{"formula": "bare NiSi(010), in the setting Pnma, whose b is the shortest axis", "case": "Mo atom (bonded to 6 F) of intact adsorbed MoF6, coverage 0.89 per nm²", "xc": "r2SCAN on r2SCAN+rVV10 geometries", "remark": "the thin slab distorts; the surface is metastable, as it has a lower form; partly dissociated, with a bond stretched by over 18%; at best metastable, as a reacted form is lower", "ground-state Bader charge of Mo [e]": 2.48, "Bader charge on Mo in the core-hole state, including the charge of the hole [e]": 2.25, "ground-state local spin moment of Mo [Bohr magnetons]": 1.62, "Mo local magnetic moment (spin part, with core hole) [Bohr magnetons]": 2.35, "adsorbate's uptake of Bader electrons in response to core ionisation (overstates the charge transfer)": 1.06}
{"formula": "an extra Mo atom in amorphous SiO2", "case": "charge +2, mean over cells' lowest sites", "xc": "r2SCAN", "remark": "a learned potential made the glass", "net Bader charge of Mo [e]": 1.49, "spin moment of the whole cell (N↑ − N↓) [Bohr magnetons]": 4}
{"formula": "pristine molybdenum (110) substrate", "case": "surface Mo atom (bonded to 10 Mo, and to C and Ru of the adsorbate; 0.1 Å above the adsorbate-free surface's top heavy atom; one of 2 alike) beside the adsorbed product of the step Ru(dmbd)(CO)3 → Ru(dmbd)(CO)2* + CO* (dmbd = 2,3-dimethylbutadiene), surface concentration Γ = 0.89 nm⁻²", "xc": "r2SCAN on r2SCAN+rVV10 geometries", "remark": "the product may have lower forms", "ground-state Bader charge of Mo [e]": 0.27, "Bader charge on Mo in the core-hole state, including the charge of the hole [e]": -0.20}
{"formula": "titanium disilicide (TiSi₂)", "sg": "Fddd", "case": "substitutional Mo impurity at the Ti site", "xc": "r2SCAN", "Mo Bader charge [e]": 0.22, "μ(Mo) [Bohr magnetons]": 0.0, "relaxation volume [Å^3]": -2.8, "minimum Mo-Si distance [angstrom]": 2.55, "minimum Mo-Ti distance [angstrom]": 3.20}
{"formula": "gold (Au)", "sg": "Fm3̄m", "case": "Mo_Au at the (111) intrinsic stacking fault", "xc": "r2SCAN", "Bader charge of Mo at the site nearest the fault plane [e]": 1.07, "distance between molybdenum and its closest atom, for Mo on the site nearest the fault plane [angstrom]": 2.895, "Bader charge on Mo in the bulk-like region far from the fault [e]": 1.07, "d_NN(Mo) far from the fault [angstrom]": 2.894, "V_rel (far from the fault) [Å^3]": -0.1}
{"formula": "pristine tungsten (110) substrate", "case": "Mo atom (in C5MoO5; bonded to 5 C, and to 4 W of the surface) of the adsorbed product of the step Mo(CO)6 → Mo(CO)5* + CO*, surface concentration Γ = 0.88 nm⁻²", "xc": "r2SCAN on r2SCAN+rVV10 geometries", "remark": "the product may have lower forms", "ground-state Bader charge of Mo [e]": 1.10, "Bader charge on Mo in the core-hole state, including the charge of the hole [e]": 0.70, "adsorbate's uptake of Bader electrons in response to core ionisation (overstates the charge transfer)": 1.06}
{"formula": "an extra Mo atom in amorphous Ti42C17N41", "case": "relaxed from the largest voids, mean over sites", "xc": "r2SCAN", "remark": "a learned potential made the glass", "net Bader charge on Mo at the saddle point of the lowest-barrier jump [e]": 1.16, "V_Bader(Mo) at the lowest-barrier saddle point [Å^3]": 15.0, "m_Mo at the transition state (TS) of the lowest-barrier hop [Bohr magnetons]": 0.3, "Mo nearest-neighbor distance in the transition state of the easiest hop [angstrom]": 2.02}
{"formula": "titanium nitride (TiN)", "sg": "Fm3̄m", "case": "Moᵢ migration", "xc": "r2SCAN", "Q_Bader(Mo), lowest-energy state [e]": 0.70, "magnetic moment of Mo in the lowest-energy state [Bohr magnetons]": 0.0, "relaxation volume in the lowest-energy state [Å^3]": 25.2, "nearest molybdenum-nitrogen separation in the lowest-energy state [angstrom]": 1.95, "nearest molybdenum-titanium separation in the lowest-energy state [angstrom]": 2.09}
{"formula": "α-Al₂O₃ (0001) (hydroxylated, bridging OH: 15.3 nm⁻²)", "case": "Mo atom (in Cl3MoO; bonded to O and 3 Cl, and to 3 O of the surface) of the adsorbed product of the step O-H* + MoOCl4 → O-MoOCl3* + HCl, surface concentration Γ = 0.73 nm⁻²", "xc": "r2SCAN on r2SCAN+rVV10 geometries", "remark": "the product may have lower forms", "ground-state Bader charge of Mo [e]": 2.54}
{"formula": "an extra Mo atom in amorphous Al2O3", "case": "charge +2, mean over cells' lowest sites", "xc": "r2SCAN", "remark": "a learned potential made the glass", "net Bader charge of Mo [e]": 1.38, "spin moment of the whole cell (N↑ − N↓) [Bohr magnetons]": 3.5}
{"formula": "Mo (single atom) / free-standing pristine 1L 1T-HfSe₂", "case": "at the relaxed adatom position", "xc": "r2SCAN+rVV10", "net Bader charge of Mo [e]": 0.46, "Hirshfeld magnetic moment of Mo [Bohr magnetons]": 0.00, "spin moment of the whole cell (N↑ − N↓) [Bohr magnetons]": 0, "shortest Mo-Se distance [angstrom]": 2.43, "shortest Mo-Hf distance [angstrom]": 2.93}
{"formula": "one molybdenum atom on an unsupported 1H-WSe₂ monolayer with two neighbouring columns of selenium removed", "case": "at the relaxed adatom position", "xc": "r2SCAN+rVV10", "net Bader charge of Mo [e]": 0.30, "Hirshfeld magnetic moment of Mo [Bohr magnetons]": 0.00, "spin moment of the whole cell (N↑ − N↓) [Bohr magnetons]": 0, "shortest Mo-W distance [angstrom]": 2.46, "shortest Mo-Se distance [angstrom]": 2.71}
{"formula": "AlTi₂C", "sg": "P6₃/mmc", "case": "substitutional Mo impurity at the Al site", "xc": "r2SCAN", "Mo Bader charge [e]": -1.41, "μ(Mo) [Bohr magnetons]": 0.03, "relaxation volume [Å^3]": -3.3, "minimum Mo-Ti distance [angstrom]": 2.76, "minimum Mo-Al distance [angstrom]": 2.82}
{"formula": "a-InGaZnO₄ with OH coverage of 6.9 nm⁻²", "case": "Mo atom (bonded to 2 O and 2 Cl, and to 2 O of the surface) of intact adsorbed MoO2Cl2, surface concentration Γ = 0.86 nm⁻²", "xc": "r2SCAN on r2SCAN+rVV10 geometries", "remark": "one small patch, and a learned potential made the glass; the surface is metastable, as it has a lower form; partly dissociated, with a bond stretched by over 18%; at best metastable, as a reacted form is lower; a bond of the surface opens", "ground-state Bader charge of Mo [e]": 2.62}
{"formula": "pristine bixbyite-type In₂O₃(111)", "case": "Mo atom (in ClMoO2; bonded to 2 O and Cl, and to O of the surface) of reacted MoO2Cl2 (split into ClMoO2 (on In and O) and Cl (on In)), surface concentration Γ = 0.56 nm⁻²", "xc": "r2SCAN on r2SCAN+rVV10 geometries", "remark": "other products may be lower; less sure, as electrons probably drifted into a level that the hole pulls down", "Bader charge on Mo in the core-hole state, including the charge of the hole [e]": 2.26, "adsorbate's uptake of Bader electrons in response to core ionisation (overstates the charge transfer)": 0.60}
{"formula": "Ta₄N₃", "sg": "I4/mmm", "case": "Moᵢ migration, ordered phase of the alloy", "xc": "r2SCAN", "Q_Bader(Mo), lowest-energy state [e]": -0.21, "magnetic moment of Mo in the lowest-energy state [Bohr magnetons]": 0.0, "relaxation volume in the lowest-energy state [Å^3]": 19.1, "nearest molybdenum-nitrogen separation in the lowest-energy state [angstrom]": 2.30, "nearest molybdenum-tantalum separation in the lowest-energy state [angstrom]": 2.36}